Computed values

Within r²SCAN, Ni2As [Cmc21, no. 36] is found to have a theoretical energy gap of 0.0 eV. Experiment gives Al on Al2O3 (α) a work of adhesion of 0.9 J/m² (single crystal, liquid metal, approximate value). the β-gallia-type Al2O3(100)–Al(001) interface was studied in r²SCAN+rVV10 (remark: this method failed a lab check: a work of adhesion's change between two substrates), where its ideal work of separation equals 0.310 J/m^2, its effective work of adhesion min(W_sep, 2γ_metal) equals 0.308 J/m^2 and its contact angle θ equals 138 degrees. Within r²SCAN+rVV10, Na(110) (Im-3m) on a Zr5Si3(10-11) (P63/mcm) substrate is found to have an ideal work of separation of 1.17 J/m^2, a shortest film–substrate distance of 2.90 angstrom and a ΔΦ (Na relative to Zr5Si3) of -0.438 eV. BaS3 [P-421m, no. 113] was studied in derived from HSE06 and from an estimate of the branch point (r²SCAN), where its shifted branch-point energy relative to the valence band maximum equals 0.967 eV. Within HSE06 with r²SCAN's spin-orbit shift, a bilayer with LaOCl on top of PbI2 is found to have a theoretical band gap Eg of PbI2 of 2.54 eV and a theoretical band gap Eg of LaOCl of 5.90 eV. TaAs(103) (I41md) on a BeTe(110) (F-43m) substrate was studied in r²SCAN+rVV10 (remark: this method failed a lab check: work of separation), where its ideal work of separation equals 0.373 J/m^2. Er(0001) (P63/mmc) on a Pd3Sn(111) (Pm-3m) substrate was studied in r²SCAN+rVV10, where its ideal work of separation equals 3.39 J/m^2, its shortest film–substrate distance equals 2.61 angstrom and its ΔΦ (Er relative to Pd3Sn) equals -1.48 eV. Within r²SCAN+rVV10 with HSE06 band edges, InVO4(010) (Cmcm) on RbLuS2(0001) (R-3m) is found to have a valence band discontinuity ΔEv (positive if higher in InVO4) of -3.70 eV and a conduction band discontinuity ΔEc (positive if higher in InVO4) of -2.28 eV. Be0.7Si0.3O1.3 in contact with GaN was studied in dielectric-dependent PBE0 (remark: a learned potential made the glass), where its theoretical gate dielectric bandgap equals 8.56 eV. the KTa0.75Sb0.25O3/KNbO3 interface grown on PrScO3(001) was studied in a dielectric-dependent hybrid + SOC, where its valence band discontinuity ΔEv (positive if higher in KTa0.75Sb0.25O3) equals -0.351 eV, its theoretical band gap Eg of KTa0.75Sb0.25O3 equals 4.00 eV and its theoretical band gap Eg of KNbO3 equals 2.82 eV. Within r²SCAN+rVV10, Au(111) (Fm-3m) on a Bi2Te2Se(0001) (R-3m) substrate, lattice match 2 (remark: this method failed a lab check: work of separation) is found to have an ideal work of separation of 0.662 J/m^2. Within r²SCAN+rVV10, a bilayer with PbI2 on top of MoSi2N4 is found to have an interlayer binding energy of 13.1 meV Å⁻², an interlayer spacing of 3.52 angstrom and an interfacial dipole of 0.0489 eV.